DFT results

HISS predicts that one N atom replacing one O atom in amorphous In-Ga-Zn oxide (In:Ga:Zn atomic ratio 4:1:1) (O site originally coordinated by four In atoms at 2.05, 2.18, 2.26 and 2.46 Å) (remark: a learned potential made the glass; not checked against measurements, and a related check on crystals missed; a single hole may be bound too weakly; one site in one model) has a (+/0) donor level below the conduction band of 1.23 eV, a (0/−) acceptor level below the conduction band of 0.44 eV, a (+/0) donor level above the valence band of 1.87 eV and a (0/−) acceptor level above the valence band of 2.65 eV.
rev-vdW-DF2//r2SCAN+rVV10 predicts that Ti(NMe2)4 adsorbed on hydroxylated anatase TiO2(001), with 4.7 terminal OH per nm² (coverage 0.78 × 10¹⁴ cm⁻², molecular state) (remark: not checked against measurements; the real surface's reconstruction is left out; at best metastable, as a reacted form is lower in r2SCAN+rVV10) has an E$_{ads}$ (negative for stable adsorption) of -0.87 eV.
LC-ωPBE-D3(BJ)/SMD//B3LYP-D4 gives HCl-mediated In–P bond scission in the InP model cluster InCl$_2$(H$_2$O)-PH$_2$ in water (1 M pre-complexed etchant, +3 explicit H2O, new metal-ligand bond forms first) (remark: this method missed its lab check; the change with temperature is unreliable; the metal has fewer neighbors than in many solids, so may react far more easily than its film; the metal may hold too few waters; ωB97M-V's barriers on metals are below measured ones) a base-10 logarithm of the per-bond Eyring rate in s⁻¹ at 80 °C and a pre-associated etchant concentration of 1 mol L⁻¹ of 7.5.
transition-state theory on rev-vdW-DF2//r2SCAN+rVV10 gives the reaction C4H11OSi* → CH3* + C3H8OSi* at a full inhibitor layer of methoxytrimethylsilane (bound by SiMe3(OMe) → SiC4H11O* + ½ H2; 2.7 per nm²) on pristine W(110) (1.48 nm² surface unit cell) (remark: r2SCAN+rVV10 missed its lab check on layers' densities and losses; other bonds change too; some of the layer's molecules broke further as it was packed) an Arrhenius E$_a$,fwd at 250 °C of 0.98 eV, a lg(k$_{forward}$/s⁻¹) at 250 °C of 3.6 and a log10 of the forward turnover frequency in s⁻¹ at 250 °C, neglecting the reverse reaction of 3.6.